Li2ZrCl6 (C2/m), no spin / r2SCAN / average volume per atom: 27.2 Å³ per atom
MnAs₂O₇ (No. 2) / r2SCAN+U / D_calc: 3.98 g/cm^3 / ΔE vs. competing phases: 2 meV atom⁻¹
Cs2InBi (I-4), no spin / r2SCAN / average volume per atom: 52.4 Å³ per atom
LaBe2H7 (P21) / r2SCAN / magnetic moment per atom: 0.00 μB/atom
TiTc₂O₆ (No. 162) / r2SCAN / maximum local magnetic moment: 1.32 μ_B / J_s: 0.00 T / energy by which FM order is favored over the best competing order: -148 meV per magnetic atom
Ce₂Mn₂Zn₁₅ (No. 166) / r2SCAN / formation energy from the elements: -0.25 eV atom⁻¹
Na₃LiBe₂F₈ (No. 164) / r2SCAN / formation energy from the elements: -3.25 eV atom⁻¹
Ca₁₃Ni₆ (No. 204) / r2SCAN / maximum local magnetic moment: 0.30 μ_B / J_s: 0.05 T / absolute DOS spin polarization at E_F: 5 % / energy by which FM order is favored over the best competing order: 0.0 meV per magnetic atom